r2SCAN meta-GGA gives interstitial F diffusion in molybdenum monocarbide [P-6m2, #187] (via kick-out of C by F, at the rate-limiting saddle point for 3D diffusion, F coordinated by 4 Mo and 3 C, host C off-lattice) an energy ħω of the lower of the two F modes transverse to the diffusion path (frozen lattice) of 61 meV and a higher vibrational energy ħω of F perpendicular to the migration path (host atoms fixed) of 91 meV.